Simulation summary

| Crystal | Symmetry | Case | Method | Remark | Result |
|---|---|---|---|---|---|
| Y₃GaN | Pm-3m | - | DFT (r2SCAN) | - | V/N 21.3 Å³ per atom |
| GaAl₄ | Cmcm | - | PBEsol, fully quasi-harmonic | - | average linear CTE at room temperature from full quasi-harmonic PBEsol calculations 27.0 ×10⁻⁶ K⁻¹ |
| Li₂PdCl₅ | C2/m | - | r²SCAN+rVV10 | - | magnetic moment per atom 0.00 μB per atom |
| CaPtH₂ | P4/mmm | - | isotropic Eliashberg theory in PBEsol | - | superconducting critical temperature Tc from the isotropic Eliashberg equations 0.5 K |
| Rb₃VO₄ | I-42m | - | DFT (r2SCAN) | - | energy separation between the highest and second-highest valence bands at the VBM k-point 0.26 eV; closest approach in energy of the next band to the lowest conduction band in the vicinity of the CBM 0.34 eV; minimum VB1–VB2 splitting over states near the VBM 0.13 eV |
| CsLi3F4 | P-62c | - | DFT (r2SCAN) | - | magnetic moment per atom 0.00 μB per atom |
| Cd3I5Br | Pmmn | - | hybrid DFT (HSE06) | - | theoretical minimum vertical gap between the valence and conduction bands 1.85 eV |
| AuBr₂Cl | Pnnm | - | r²SCAN+rVV10 | - | V/N 30.4 Å³ per atom |
| LaAgNb₄O₁₂ | P2 | - | at 0 K, PBEsol | - | maximum rij^S 37.36 pm/V; maximum clamped electro-optic figure of merit n³r 570.6 pm/V; largest clamped electro-optic figure of merit n³r/ε with ε along the field 9.66 pm/V |
| hexagonal YPO₄ | - | - | DFT (r2SCAN) | - | enthalpy of formation -3.25 eV atom⁻¹ |
| PaFe₂Si₂ | I4/mmm | - | DFT-PBE | - | V/N 14.8 Å³ per atom |
| CaIrP | P2₁3 | - | anisotropic Eliashberg theory in PBEsol | - | superconducting critical temperature Tc (anisotropic Migdal–Eliashberg) 0.0 K |
| RbMgPSe₄ | I222 | - | r²SCAN+rVV10 | - | theoretical minimum vertical gap between the valence and conduction bands 2.07 eV |
| Te₇O₁₂F₄ | P1 | - | r²SCAN+rVV10 | - | enthalpy of formation -1.36 eV atom⁻¹ |
| Rb₃Sb₂Br₉ | P-3m1 | - | r²SCAN+rVV10 | - | magnetic moment per atom 0.00 μB per atom |
| Li₂MgAu | F-43m | - | DFT (r2SCAN) | - | density ρ 5.93 g/cc; energy above the convex hull of competing phases 8 meV/atom; atomization energy per atom 2.50 eV atom⁻¹; total density of states (TDOS) at EF 0.35 per eV per atom |
| Pb₄CdTe₅ | I4/m | - | hybrid DFT (HSE06) | - | theoretical band-gap energy 0.41 eV |
| Cs₄Cu₂PdS₆ | C2/m | - | r²SCANh | - | enthalpy of formation -0.88 eV atom⁻¹ |
| BiTeCl | P63mc | - | r²SCAN+D4 | - | magnetic moment per atom 0.00 μB per atom |
| LiSbS₂ | Fd-3m | - | r²SCAN+rVV10 | - | V/N 20.2 Å³ per atom |
| LiSrBi | P-6m2 | - | hybrid DFT (HSE06) | - | enthalpy of formation -0.87 eV atom⁻¹ |
| NeIn | P-3m1 | - | rev-vdW-DF2 | - | density ρ 4.10 g/cc; total density of states (TDOS) at EF 0.27 per eV per atom |
| CaY₃ScSi₃ | P-31m | - | DFT-PBEsol | - | V/N 23.1 Å³ per atom |
| NaCuZrS₃ | Cmcm | - | DFT (r2SCAN) | - | density ρ 3.87 g/cc; atomization energy per atom 4.67 eV atom⁻¹ |
| RuOCl₂ | Immm | - | rev-vdW-DF2 | - | magnetic moment per atom 0.00 μB per atom |
| CsIn(CO3)2 | R-3c | - | DFT (r2SCAN) | - | magnetic moment per atom 0.00 μB per atom |
| Hf2ZrGeO8 | I-4 | temperature: 300 | Boltzmann equation in PET-MAD (on a structure that the potential relaxed and DFT didn't) | - | thermal-conductivity-weighted median phonon mean free path at room temperature from the BTE with a machine-learning interatomic potential 11.7 nm |
| NaSbTe2 | C2/c | - | DFT (r2SCAN) | without LO-TO splitting | top zone-centre optical mode 157 cm^-1 |
| N₃Br | Pmc2₁ | - | r²SCAN+D4 | - | enthalpy of formation 0.82 eV atom⁻¹ |
| AuTl₂ | I4/mcm | - | linear response in r²SCAN | - | λ 1.06 |
| MgPtGa | Pnma | - | DFT (r2SCAN) | - | magnetic moment per atom 0.00 μB per atom |
| Na₂SrPb₂Te₄ | R-3m | - | DFT (r2SCAN) | - | V/N 34.6 Å³ per atom |